formula	space group	case	measured	theory	remark	calculated E<sub>gap</sub> [eV]
Ti2WGe2	P4/mbm	(101) surface, 12.3 Å film	-	r2SCAN meta-GGA	-	0.0
Zr<sub>2</sub>Ag<sub>3</sub>PdSn<sub>2</sub>	No. 224	-	-	r2SCAN meta-GGA	-	0.0
Hf<sub>2</sub>Si (dihafnium silicide)	No. 140	(100) slab, 6.5 Å thick film	-	DFT-LDA	-	0.0
Au2As2SeS	Pc	-	-	HSE06+D3	-	0.9
RbWCl<sub>6</sub>	No. 166	-	-	DFT (PBEsol)	doubtful: a missing or small moment may come from starting with too little spin, or none	0.0
ZnSbTe<sub>2</sub>Cl	No. 12	-	-	HSE06 hybrid DFT	-	1.3
Cd<sub>5</sub>S<sub>4</sub>Te (100)	No. 119	6.3 Å thick film	CdS0.8Te0.2 (alloy, wurtzite, P63mc): optical gap 2.0 eV (film, direct allowed transition, optical transmission)	r2SCAN meta-GGA	-	1.5
ScHfIr<sub>2</sub>	No. 123	-	-	vdW-DF-cx	-	0.0
WRu3Al2	P4/mmm	(110) surface, 8.5 Å film	-	HSE06 hybrid DFT	-	0.0
LiGaO<sub>2</sub> (lithium gallate)	No. 122	(110) slab, 9.5 Å thick film	bulk LiGaO2 (Pna21): band gap 5.2 eV	HSE06 hybrid DFT	-	4.4
W3Cr2	P4/mmm	(101) surface, 11.9 Å film	-	HSE06 hybrid DFT	-	0.0
BiAsSe<sub>3</sub>	No. 160	-	-	HISS	-	0.9
Ti<sub>2</sub>In<sub>5</sub>	-	(100) film, t ≈ 10 Å, outermost In atoms replaced with Cd	-	HSE12s	-	0.0
Sc<sub>2</sub>Te<sub>3</sub> (scandium(III) telluride)	No. 15	(010) slab, 6.1 Å thick film	-	DFT (PBEsol)	-	0.7
WAlO<sub>4</sub> (100)	No. 65	9.5 Å thick film	-	WC	-	0.0
MgHg2S3	Imm2	(010) surface, 12.3 Å film	-	r2SCAN meta-GGA	-	1.5